Simulation summary

## ZnH4C4O4 (C2/c), electrons
HSE06 + SOC results
Seebeck coefficient at 900 K and a carrier concentration of 1e+18 cm⁻³: -828 μV K⁻¹
Seebeck coefficient at 900 K and a carrier concentration of 1e+19 cm⁻³: -630 μV K⁻¹
Seebeck coefficient at 900 K and a carrier concentration of 1e+20 cm⁻³: -432 μV K⁻¹
Seebeck coefficient at 900 K and a carrier concentration of 1e+21 cm⁻³: -233 μV K⁻¹

## BaMgPF (No. 129), hole carriers
r2SCAN + SOC results
Seebeck coefficient at 900 K and a carrier concentration of 1e+18 cm⁻³: 795 μV K⁻¹
Seebeck coefficient at 900 K and a carrier concentration of 1e+19 cm⁻³: 596 μV K⁻¹
Seebeck coefficient at 900 K and a carrier concentration of 1e+20 cm⁻³: 399 μV K⁻¹
Seebeck coefficient at 900 K and a carrier concentration of 1e+21 cm⁻³: 212 μV K⁻¹

## Ba2InGaS5 (No. 36), electron carriers
r2SCAN + SOC results
Seebeck coefficient at 900 K and a carrier concentration of 1e+18 cm⁻³: -629 μV K⁻¹
Seebeck coefficient at 900 K and a carrier concentration of 1e+19 cm⁻³: -431 μV K⁻¹
Seebeck coefficient at 900 K and a carrier concentration of 1e+20 cm⁻³: -235 μV K⁻¹
Seebeck coefficient at 900 K and a carrier concentration of 1e+21 cm⁻³: -67 μV K⁻¹

## Sr5SnSe6 (No. 12), hole carriers
HSE06 + SOC results
Seebeck coefficient at 900 K and a carrier concentration of 1e+18 cm⁻³: 747 μV K⁻¹
Seebeck coefficient at 900 K and a carrier concentration of 1e+19 cm⁻³: 549 μV K⁻¹
Seebeck coefficient at 900 K and a carrier concentration of 1e+20 cm⁻³: 350 μV K⁻¹
Seebeck coefficient at 900 K and a carrier concentration of 1e+21 cm⁻³: 143 μV K⁻¹

## Na2BaSi2O6 (No. 4), hole carriers
r2SCAN + SOC results
Seebeck coefficient at 900 K and a carrier concentration of 1e+18 cm⁻³: 831 μV K⁻¹
Seebeck coefficient at 900 K and a carrier concentration of 1e+19 cm⁻³: 633 μV K⁻¹
Seebeck coefficient at 900 K and a carrier concentration of 1e+20 cm⁻³: 435 μV K⁻¹
Seebeck coefficient at 900 K and a carrier concentration of 1e+21 cm⁻³: 240 μV K⁻¹

## RuSbAs (No. 31), hole carriers
r2SCAN + SOC results
remark: The undoped crystal's own electrons and holes change the coefficient by 10 μV/K or more up to 10¹⁹ per cm³ at 600 K and up to 10²⁰ at 900 K, and the second set's often at heavier doping and lower temperature too. Those values hang on the gap, and on giving electrons and holes the same relaxation time. r2SCAN usually makes a gap too narrow. HSE06 gives these bands a gap of 0.72 eV
Seebeck coefficient at 900 K and a carrier concentration of 1e+18 cm⁻³: 36 μV K⁻¹
Seebeck coefficient at 900 K and a carrier concentration of 1e+19 cm⁻³: 88 μV K⁻¹
Seebeck coefficient at 900 K and a carrier concentration of 1e+20 cm⁻³: 319 μV K⁻¹
Seebeck coefficient at 900 K and a carrier concentration of 1e+21 cm⁻³: 212 μV K⁻¹

## Ba4O3F2 (No. 12), hole carriers
HSE06 + SOC results
remark: The holes are so heavy that they may hop rather than move in bands, which the calculation assumes
Seebeck coefficient at 900 K and a carrier concentration of 1e+18 cm⁻³: 789 μV K⁻¹
Seebeck coefficient at 900 K and a carrier concentration of 1e+19 cm⁻³: 591 μV K⁻¹
Seebeck coefficient at 900 K and a carrier concentration of 1e+20 cm⁻³: 392 μV K⁻¹
Seebeck coefficient at 900 K and a carrier concentration of 1e+21 cm⁻³: 192 μV K⁻¹

## rhombohedral perovskite LaAlO3, hole carriers
HSE06 + SOC results
Seebeck coefficient at 900 K and a carrier concentration of 1e+18 cm⁻³: 882 μV K⁻¹
Seebeck coefficient at 900 K and a carrier concentration of 1e+19 cm⁻³: 684 μV K⁻¹
Seebeck coefficient at 900 K and a carrier concentration of 1e+20 cm⁻³: 486 μV K⁻¹
Seebeck coefficient at 900 K and a carrier concentration of 1e+21 cm⁻³: 291 μV K⁻¹

## MgCd4Te5 (I-4m2), holes
r2SCAN + SOC results
Seebeck coefficient at 900 K and a carrier concentration of 1e+18 cm⁻³: 630 μV K⁻¹
Seebeck coefficient at 900 K and a carrier concentration of 1e+19 cm⁻³: 433 μV K⁻¹
Seebeck coefficient at 900 K and a carrier concentration of 1e+20 cm⁻³: 242 μV K⁻¹
Seebeck coefficient at 900 K and a carrier concentration of 1e+21 cm⁻³: 93 μV K⁻¹

## alpha-BeH2, electron carriers
r2SCAN + SOC results
Seebeck coefficient at 900 K and a carrier concentration of 1e+18 cm⁻³: -624 μV K⁻¹
Seebeck coefficient at 900 K and a carrier concentration of 1e+19 cm⁻³: -427 μV K⁻¹
Seebeck coefficient at 900 K and a carrier concentration of 1e+20 cm⁻³: -240 μV K⁻¹
Seebeck coefficient at 900 K and a carrier concentration of 1e+21 cm⁻³: -117 μV K⁻¹

## ZnInAsTe (No. 160), hole carriers
r2SCAN + SOC results
remark: The undoped crystal's own electrons and holes change the coefficient by 10 μV/K or more up to 10¹⁸ per cm³ at 600 K and up to 10¹⁹ at 900 K, and the second set's often at heavier doping and lower temperature too. Those values hang on the gap, and on giving electrons and holes the same relaxation time. r2SCAN usually makes a gap too narrow. HSE06 gives these bands a gap of 0.81 eV
Seebeck coefficient at 900 K and a carrier concentration of 1e+18 cm⁻³: 22 μV K⁻¹
Seebeck coefficient at 900 K and a carrier concentration of 1e+19 cm⁻³: 398 μV K⁻¹
Seebeck coefficient at 900 K and a carrier concentration of 1e+20 cm⁻³: 232 μV K⁻¹
Seebeck coefficient at 900 K and a carrier concentration of 1e+21 cm⁻³: 97 μV K⁻¹

## La2Hf2O5S2 (No. 139), electron carriers
HSE06 + SOC results
Seebeck coefficient at 900 K and a carrier concentration of 1e+18 cm⁻³: -570 μV K⁻¹
Seebeck coefficient at 900 K and a carrier concentration of 1e+19 cm⁻³: -372 μV K⁻¹
Seebeck coefficient at 900 K and a carrier concentration of 1e+20 cm⁻³: -175 μV K⁻¹